formula & system & functional & remark & lower limit of log10 of the uptake rate on Cl-terminated Si over that on SiO2 (400 °C) & lower limit of log10 of the uptake rate on Cl-terminated Si over that on SiO2 (500 °C) & lower limit of log10 of the uptake rate on Cl-terminated Si over that on SiO2 (600 °C) & upper limit of log10 of the uptake rate on Cl-terminated Si over that on SiO2 (400 °C) & upper limit of log10 of the uptake rate on Cl-terminated Si over that on SiO2 (500 °C) & upper limit of log10 of the uptake rate on Cl-terminated Si over that on SiO2 (600 °C) \\
\hline
Cl-Si(100) (2×1, singly terminated dimer atoms) relative to a-SiO2 at a surface OH coverage of 4.1 nm⁻² & initial uptake of Si3H8 with no inhibitor, precursor pressure at the surface 10 Pa & transition-state theory on rev-vdW-DF2//r2SCAN+rVV10 (no better than guessing on published processes) & this method missed its lab check on sticking probabilities; first steps on ideal surfaces, not a film's selectivity; one patch of a glass that a learned potential made; the limits are for a further step that takes 1 s or no time; the slab has a lower form; this approach missed its lab check on selectivity; uptake on Cl-terminated Si is rough & -4.0 & -3.5 & -3.1 & -2.5 & -2.1 & -1.8 \\